Simulation summary

With LC-ωPBE-D3(BJ)/SMD//B3LYP-D4, we obtain for the aqueous cleavage of the Hf-O bond of Hf(OH)F2-OHf(OH)3 (a cluster model of HfO2) by HCl (3 further explicit waters, etchant at 1 mol/L, its parts already together, a path on which the metal first binds the new group) (remark: this method missed its lab check; includes the metal's uptake of water; the metal may hold too few waters; forms with a further bridge, which can be much lower, were left out) a Gibbs energy of the reactant complex relative to the separated reactants (25 °C) of -117.8 kJ/mol, a Gibbs energy of the first transition state relative to the separated reactants (Hf-Cl forms, 25 °C) of -104.1 kJ/mol, a Gibbs energy of the intermediate relative to the separated reactants (with the bond whole and a new group other than water on the metal, 25 °C) of -159.0 kJ/mol, a Gibbs energy of the second transition state relative to the separated reactants (Hf-O breaks, 25 °C) of -90.8 kJ/mol and a Gibbs energy of the product complex relative to the separated reactants (25 °C) of -111.9 kJ/mol.
With r²SCAN-D4/SMD//B3LYP-D4, we obtain for the aqueous oxidation of the Ge-Si bond of GeH2(SiH3)-SiH3 (a cluster model of SiGe) by HO2⁻ (4 further explicit waters, etchant at 1 mol/L, multistep oxidation) (remark: this method missed its lab check) a Gibbs energy of the reactant complex relative to the separated reactants (25 °C) of 22.5 kJ/mol, a Gibbs energy of the first transition state relative to the separated reactants (Si-O forms, 25 °C) of 32.7 kJ/mol, a Gibbs energy of the first intermediate relative to the separated reactants (with the bond whole, 25 °C) of 19.8 kJ/mol, a Gibbs energy of the second transition state relative to the separated reactants (Ge-Si breaks, 25 °C) of 45.2 kJ/mol, a Gibbs energy of the second intermediate relative to the separated reactants (with the bond broken and nothing in its place, 25 °C) of 23.0 kJ/mol and a Gibbs energy of the third transition state relative to the separated reactants (Ge-O forms, O-O breaks and H transfer, 25 °C) of 41.1 kJ/mol.